FeNiSi in P63/mmc
functional: DFT (PBEsol)
mean density of states in a window of roughly ±0.2 eV centred on E_F: 1.040 states/eV per atom
spin polarisation near the Fermi level: -50.75 %
Hill shear modulus: 63.34 GPa
Hill-averaged Young's modulus: 172.5 GPa
C11: 307.8 GPa
C12: 226.7 GPa

RbAg2TlSe2 in P-3m1
functional: GAM
Hill shear modulus: 11.75 GPa
Hill-averaged Young's modulus: 30.19 GPa
C11: 53.33 GPa
C12: 24.37 GPa
C13: 11.29 GPa

Mg2MoN3 in C2/c
functional: AM05
mean density of states in a window of roughly ±0.4 eV centred on E_F: 0.178 states/eV per atom

LaInGa in P63/mmc
functional: DFT-LDA
volume per atom: 24 A^3/atom

NbFe2Ni5 in I4/mmm
functional: rev-vdW-DF2
mean density of states in a window of roughly ±0.2 eV centred on E_F: 0.889 states/eV per atom
spin polarisation near the Fermi level: -63.10 %
largest local magnetic moment (spin contribution): 2.234 Bohr magnetons

Au2MgSiSeTe3 in P1
functional: vdW-DF-cx
harmonic average of the effective mass of holes over crystal directions: 0.745 m₀

BaSrAg2Te2F2 in P4mm
functional: evGW0@r2SCAN
theoretical VBM–CBM gap: 2.6 eV

CsInMo2O8 in P-3m1
functional: r2SCAN meta-GGA
formation energy per atom: -2.2 eV per atom

BaSrCa2Sb2O in I4mm
functional: SCAN
harmonic average of the effective mass of holes over crystal directions: 0.258 m₀

MnFePtPd in Imm2, on the lattice of MnFePtNi
functional: MS-PBEl
net magnetic moment μ: 0.0 μB per atom

Hf5C4Se in R-3m
functional: r2SCAN meta-GGA
volume per atom: 14 A^3/atom

ZrTiGe2Se2 in P4mm, same cell size and shape as ZrTiSi2Se2
functional: r2SCAN meta-GGA
Hill shear modulus: 69.97 GPa
Hill-averaged Young's modulus: 174.2 GPa
C11: 257.4 GPa
C12: 89.28 GPa
C13: 90.89 GPa
C33: 99.58 GPa

Pd7Au in Fm-3m
functional: RPA@r2SCAN
formation energy per atom: -0.1 eV per atom

Ta3Ru3Pd2 in Pmmm, (100) biaxial strain, ε_∥ = -2.25%, ε_⊥ = 0
functional: r2SCAN meta-GGA
mean distance to the closest neighbouring atom: 2.683 Å
shortest Ta–neighbor distance in the first coordination shell: 2.636 Å
longest Ta bond length in the first coordination shell: 2.883 Å

B2 WMo, biaxial ε_∥ = -1%, (001) plane
functional: SevenNet-0 (machine-learned potential)
remark: without LO-TO splitting
top zone-centre optical mode: 109 cm-1

Au4MnTe4 in I-42m
functional: DFT (PBEsol)
lowest optical phonon frequency at Γ (imaginary shown as negative): 15.80 cm-1

Hf2NbSe2Te4 in P3m1, (0001) biaxial strain, ε_∥ = +4.5%, ε_⊥ = 0
functional: revTPSS
theoretical VBM–CBM gap: 0.0 eV

Nb4AlSn in I422
functional: MS1
volume per atom: 18 A^3/atom

RhCo2Pt2Al5 in P4/mmm
functional: MACE-MPA-0 (machine-learned potential)
C44: 90.52 GPa
Poisson's ratio ν_H in the Hill approximation: 0.338
polycrystalline longitudinal elastic wave velocity v_l: 5.632 km s⁻¹
shear sound speed (polycrystalline): 2.789 km s⁻¹
Debye temperature from elastic constants: 394.7 K

Ru2Co3Pd2 in C2/m, same cell size and shape as Fe2Co3Pd2
functional: DFT (PBEsol)
mean density of states in a window of roughly ±0.2 eV centred on E_F: 1.275 states/eV per atom
spin polarisation near the Fermi level: -13.72 %
largest local magnetic moment (spin contribution): 1.573 Bohr magnetons

Na2InBiI6 in R3
functional: DFT-LDA
harmonic average of the effective mass of holes over crystal directions: 0.727 m₀

Nb5Cr in Cmmm
functional: r2SCAN meta-GGA
volume per atom: 17 A^3/atom

Ni2CoAl3 in P3m1
functional: r2SCAN meta-GGA
shear sound speed (polycrystalline): 3.466 km s⁻¹
Debye temperature from elastic constants: 495.0 K

SrCa2Cr3Ni3P6 in F222, P = 6 GPa
functional: DFT (PBEsol)
mean density of states in a window of roughly ±0.4 eV centred on E_F: 0.602 states/eV per atom

WVPd4 in P4/mmm
functional: PET-OMat-S (machine-learned potential)
bulk modulus B_0: 181 GPa

V2RhCo in P4/mmm
functional: r2SCAN meta-GGA
mass density: 8.810 g cm⁻³
mean distance to the closest neighbouring atom: 2.544 Å
cell length a: 2.649 Å
cell parameter along the c axis: 7.083 Å
average distance from the Co site to its 12 nearest neighbors: 2.556 Å

BaYPdNiO5 in P4mm, at 2.5 GPa
functional: PBEsol+DMFT
largest paramagnetic-state d-shell local moment at long times: 0.887 Bohr magnetons
largest instantaneous d-shell moment m_inst: 1.507 Bohr magnetons
mass enhancement factor: 3.257

Ca2Ge4Se3S3 in P2/m
functional: DFT (PBEsol)
remark: doubtful
mean clamped-ion dielectric constant: 14.66
directionally averaged long-wavelength refractive index: 3.829

MgScAu4Zn2 in R-3m, R-3m-ordered, unlike-pair fraction 50%
functional: v2-sregTM
mean density of states in a window of roughly ±0.4 eV centred on E_F: 0.374 states/eV per atom

C4H6Se4 in P21/c
functional: r2SCAN+D3(BJ)
mean density of states in a window of roughly ±0.4 eV centred on E_F: 0.154 states/eV per atom

Cd5Hg2STe6 in Cm
functional: DFT (PBEsol)
volume per atom: 33 A^3/atom

K2CuC2O6 in Fdd2
functional: HISS
remark: doubtful
harmonic average of the effective mass of holes over crystal directions: 5.163 m₀